First-principles data

Q: What does GFN1-xTB (tight binding) give for Ga3P2As in I-4m2 (-2% biaxial strain in the (001) plane)?
A: The lowest optical phonon frequency at Γ (imaginary shown as negative) is 68.02 1/cm.

Q: What does SevenNet-0 (machine-learned potential) give for cubic Ba4O3F in Pm-3m?
A: The lowest optical phonon frequency at Γ (imaginary shown as negative) is 63.20 1/cm.

Task: estimate the HISS result for orthorhombic Nb3B4 in Immm.
Answer: lowest optical phonon frequency at Γ (imaginary shown as negative) 209.9 1/cm

Task: estimate the GAM result for trigonal In4Al2PSb5 in P3m1 ((0001) plane strained biaxially by +3%).
Answer: lowest optical phonon frequency at Γ (imaginary shown as negative) 20.10 1/cm

Q: What does MACE-MPA-0 (machine-learned potential) give for orthorhombic Ti2Pd2LiAg in Amm2?
A: The lowest optical phonon frequency at Γ (imaginary shown as negative) is 28.94 1/cm.

Task: estimate the hybrid DFT (HSE06) result for ScRh2PtB in P4/mmm.
Answer: lowest optical phonon frequency at Γ (imaginary shown as negative) 97.93 1/cm

Task: estimate the DFT (r2SCAN) result for YScIn2N4 in I4/mmm (at 4 GPa).
Answer: lowest optical phonon frequency at Γ (imaginary shown as negative) 119.5 1/cm

Q: What does DFT-PBEsol give for rhombohedral In2Al5As4Bi3 in R3m ([1-100] axis strained uniaxially by +1.6%)?
A: The lowest optical phonon frequency at Γ (imaginary shown as negative) is 16.64 1/cm.

Task: estimate the DFT-PBEsol result for WRu2Ni in P4/mmm (+2% uniaxial strain along [001]).
Answer: lowest optical phonon frequency at Γ (imaginary shown as negative) 112.9 1/cm

Q: What does DFT-PBEsol give for trigonal Ti3VC2P2 in P3m1?
A: The lowest optical phonon frequency at Γ (imaginary shown as negative) is 163.1 1/cm, the basal-plane resistivity due to electron-phonon scattering at room temperature is 61.43 uOhm cm, the 300 K lattice-scattering resistivity along c is 42.83 uOhm cm, the electron-phonon interaction constant lambda is 0.575 and the electronic mean free path ℓ at room temperature is 3.551 nm.

Q: What does DFT-PBEsol give for monoclinic NaO3 in P21?
A: The lowest optical phonon frequency at Γ (imaginary shown as negative) is 71.66 1/cm.

Task: estimate the DFT-PBEsol result for orthorhombic Y2S3 in Fddd.
Answer: lowest optical phonon frequency at Γ (imaginary shown as negative) 50.04 1/cm

Q: What does PET-OMat-S (machine-learned potential) give for Co2N in Pnnm?
A: The lowest optical phonon frequency at Γ (imaginary shown as negative) is 111.2 1/cm.

Task: estimate the DFT-PBEsol result for orthorhombic Al3Ni2 in Cmmm.
Answer: lowest optical phonon frequency at Γ (imaginary shown as negative) 134.4 1/cm

Q: What does PET-OMat-S (machine-learned potential) give for monoclinic SiSn in Cm (at a pressure of 3 GPa)?
A: The lowest optical phonon frequency at Γ (imaginary shown as negative) is 48.37 1/cm.

Q: What does DFT (LDA) give for 4H-SiC (strained +1.5% in shear between [0001] and [1-100])?
A: The lowest optical phonon frequency at Γ (imaginary shown as negative) is 190.9 1/cm.